Q: What does r²SCAN+U give for Fe2O2(TeO3) (P21/c)?
A: The calculated least direct gap is 2.57 eV.

Task: estimate the r2SCAN meta-GGA result for Fe13Ti7O30 (#1).
Answer: energy of formation -2.3 eV/atom

Task: estimate the r2SCAN meta-GGA result for Sr2BeN2 (#12).
Answer: density 3.97 g/cm³, energy above competing phases 100 meV/atom and cohesive energy 4.28 eV/atom

Q: What does r2SCAN meta-GGA give for orthorhombic YNiO3?
A: The energy of formation is -2.5 eV/atom.

Task: estimate the r2SCAN meta-GGA result for TbFe2Al (P-3m1) (remark: 4f moments left out).
Answer: net moment 1.1 μB/atom

Q: What does r²SCAN+U give for Sr2CuFeSn2O6 (#30)?
A: The volume is 15 Å³/atom.

Task: estimate the Boltzmann equation in PET-MAD, on a structure that the potential relaxed and DFT didn't result for Ti4BeN2 (#63) (temperature: 300) (remark: without scattering by electrons; metallic, and in good metals electrons carry most of the heat; the lattice part leaves out scattering by electrons, so may be too high).
Answer: lattice thermal conductivity along b at 300 K by the Boltzmann equation in a learned potential 31.41 W/(m K) and lattice thermal conductivity along c at 300 K by the Boltzmann equation in a learned potential 28.19 W/(m K)

Task: estimate the r2SCAN meta-GGA result for the (001) Sr2SnO4 surface (#138).
Answer: surface energy 0.8 J/m2

Task: estimate the r²SCAN+rVV10 result for Al4(P2S6)3 (C2).
Answer: net moment 0.0 μB/atom

Q: What does r2SCAN meta-GGA give for Ca2P2S6 (#14)?
A: The calculated band gap is 3.5 eV.

Task: estimate the r²SCAN+U result for Ni5SiO4(BO3)2 (#62).
Answer: energy of formation -2.0 eV/atom

Q: What does derived from the RPA on the spins' coupling (on r²SCAN+U's orbitals) give for HgCrO(PO4) (C2/c)?
A: The lead of the best antiparallel order over parallel spins by the RPA is 22 meV per magnetic atom.